| Crystal | Space group | Method | Self-consistent r2SCAN magnetocrystalline anisotropy constant K [MJ/m³] | Self-consistent r2SCAN magnetic anisotropy energy per magnetic atom [meV] |
|---|---|---|---|---|
| FeCo | R-3m | r²SCAN with spin-orbit coupling, self-consistent | -1.80 | -0.130 |